[r2SCAN+rVV10] orthorhombic gadolinium aluminate (100) with a cubic carbon(100) overlayer: ideal work of separation (W_sep) = 2.32 J m⁻², shortest interatomic distance across the interface = 1.44 Å, dipole-induced potential shift at the interface = 2.50 eV
[HSE06+SOC] indium phosphide/In0.875Al0.125As0.125P0.875 interface, (001) orientation, at the in-plane lattice constant of InP: CBO (In0.875Al0.125As0.125P0.875 − InP) = 0.107 eV, VBO (InP − In0.875Al0.125As0.125P0.875) = -0.0311 eV, theoretical band gap of InP = 1.38 eV, theoretical band gap of In0.875Al0.125As0.125P0.875 = 1.46 eV
[r2SCAN+rVV10] hexagonal cadmium selenide (11-20) with a 4H silicon carbide (11-20) overlayer: ideal work of separation (W_sep) = 0.977 J m⁻², shortest interatomic distance across the interface = 2.03 Å, dipole-induced potential shift at the interface = -0.0498 eV
[r2SCAN+rVV10] tetragonal copper gallium sulfide (101) with a rhombohedral RbNdSe2(10-14) overlayer: ideal work of separation (W_sep) = 0.644 J m⁻², shortest interatomic distance across the interface = 2.33 Å, dipole-induced potential shift at the interface = -1.30 eV
[DFT-r2SCAN] YCu2Ge2 [I4/mmm], (103) surface: E_surf = 1.05 J m⁻²
[r2SCAN+rVV10] rhombohedral bismuth(0001) with a body-centered cubic molybdenum(111) overlayer: ideal work of separation (W_sep) = 2.35 J m⁻², shortest interatomic distance across the interface = 2.89 Å, work function of Mo minus that of Bi = -0.120 eV
[r2SCAN+rVV10 with HSE06 band edges] molybdenum(110) contact to ML gallium selenide (remark: this method failed a lab check: a barrier's change between two contacts, against spectra): Schottky barrier Φ_n = 0.974 eV, Schottky barrier Φ_p = 2.01 eV
[r2SCAN+rVV10] F-43m BeTe(110) on Fm-3m MnS(100): ideal work of separation (W_sep) = 0.255 J m⁻², shortest interatomic distance across the interface = 2.19 Å, dipole-induced potential shift at the interface = 0.375 eV
[r2SCAN with hybrid band edges] amorphous Al0.6Zn0.4O1.3 in contact with gallium nitride (remark: a learned potential made the glass): valence-edge offset (barrier for holes) = 1.17 eV
[r2SCAN+rVV10] Pnma PdSi(101) on Fm-3m Au(111): ideal work of separation (W_sep) = 2.24 J m⁻², shortest interatomic distance across the interface = 2.49 Å, work function of PdSi minus that of Au = -0.359 eV
[r2SCAN+rVV10 with HSE06 band edges] P42/mcm AgTaF6(001) on P42/nmc ZrO2(001): VBO (AgTaF6 − ZrO2) = 0.130 eV, CBO (AgTaF6 − ZrO2) = -0.363 eV
[r2SCAN+rVV10] monoclinic germanium disulfide (001) with a cubic mercuric fluoride (111) overlayer: ideal work of separation (W_sep) = 0.450 J m⁻², shortest interatomic distance across the interface = 1.95 Å, dipole-induced potential shift at the interface = 0.481 eV
[r2SCAN+rVV10 with HSE06 band edges] α-Li2O(111)/monoclinic niobium pentoxide (100): VBO (Li2O − Nb2O5) = 0.664 eV, CBO (Li2O − Nb2O5) = 3.22 eV
[r2SCAN+rVV10] I4/mcm SrS2(001) on Fm-3m BaS(100): ideal work of separation (W_sep) = 0.383 J m⁻², shortest interatomic distance across the interface = 3.29 Å, dipole-induced potential shift at the interface = 0.426 eV
[r2SCAN+rVV10] P-3m1 Sc2C(0001) on P-421m BaS3(001), fit 2: shortest interatomic distance across the interface = 2.45 Å, dipole-induced potential shift at the interface = -0.0400 eV
[r2SCAN+rVV10] anosovite-type tantalum(V) nitride (001) with a tetragonal PrSF(001) overlayer: ideal work of separation (W_sep) = 0.752 J m⁻², shortest interatomic distance across the interface = 2.56 Å, dipole-induced potential shift at the interface = 0.370 eV